Calculated properties

rev-vdW-DF2 gives Sr2TeCl2 (P-3m1, trigonal) (with the lattice vectors of Ca2TeCl2) an average electron effective mass of 0.46 m0.

r2SCAN+D3(BJ)-ATM gives C13H10N4O5 (C2, monoclinic) (biaxially strained by -1.5% in the (010) plane) (remark: doubtful) an average electron effective mass of 3.52 m0.

DFT (PBEsol) predicts that HfGeO4 (Pc) has an average electron effective mass of 0.55 m0.

SCAN predicts that Sr2CdSeO6 (Fm-3m) has an average electron effective mass of 0.23 m0.

r2SCAN meta-GGA gives Rb2PdBrCl2I (Amm2, orthorhombic) an average electron effective mass of 0.75 m0.

r2SCAN meta-GGA gives CaSiF6 (R-3) an average electron effective mass of 0.58 m0.

r2SCAN meta-GGA predicts that Ba2BiNbO6 (P-1, triclinic) has an average electron effective mass of 0.50 m0.

GFN1-xTB (tight binding) predicts that B5PAs4 (R3m, rhombohedral) has an average electron effective mass of 0.38 m0.

PBEsol+D3 gives chalcopyrite magnesium silicon phosphide an average electron effective mass of 0.33 m0.

r2SCAN meta-GGA predicts that Rb3TcO4 (I-42m) (-1% uniaxial strain along [100]) has an average electron effective mass of 1.64 m0.

HSE06 hybrid DFT gives NaLa2TlTe4 (P2/m, monoclinic) (remark: doubtful) an average electron effective mass of 0.54 m0.

DFT (PBEsol) gives Cs2BaGe2Te4 (C2/m, monoclinic) (with the lattice vectors of Cs2BaSn2Te4) an average electron effective mass of 0.26 m0.

r2SCAN meta-GGA gives TiSnPt2S8 (C2/m, monoclinic) (-0.8% strain applied along the [001] axis) an average electron effective mass of 0.40 m0.

r2SCAN+rVV10 gives TlH2N (P2_1/m, monoclinic) an average electron effective mass of 0.33 m0.

HSE06 hybrid DFT gives Cd2Si2Sb3P (C2, monoclinic) an average electron effective mass of 0.12 m0.

r2SCAN meta-GGA gives Fr2PtF6 (Fm-3m, cubic) an average electron effective mass of 3.04 m0.

GLLB-SC gives SrZrSe3 (Pnma) an average electron effective mass of 0.58 m0.

r2SCAN+rVV10 predicts that C2H8MgN2O4Se2 (P21/c) (at 8 GPa) has an average electron effective mass of 1.09 m0.

HSE06 hybrid DFT predicts that Na2Mg2AsP (P-4m2, tetragonal) has an average electron effective mass of 0.14 m0.

HSE06+D3 predicts that C4H3N3 (Pc, monoclinic) (+1.5% strain applied along the [001] axis) has an average electron effective mass of 2.74 m0.

Measurements on unstrained BaTiO3 (phase not stated) find an electron mass of 10 m_e (smallest effective mass, slightly oxygen-deficient). r2SCAN meta-GGA predicts that cubic BTO (Pm-3m, cubic) ((001) biaxial strain, ε_∥ = -2.4%, ε_⊥ = 0) has an average electron effective mass of 0.61 m0.

GAM predicts that C26H34N4 (P-1, triclinic) (P = 3 GPa) has an average electron effective mass of 1.98 m0.

HISS gives KPF6 (R-3) an average electron effective mass of 0.59 m0.

vdW-DF-cx gives CsRb2Ag3As2 (R-3m) an average electron effective mass of 0.34 m0.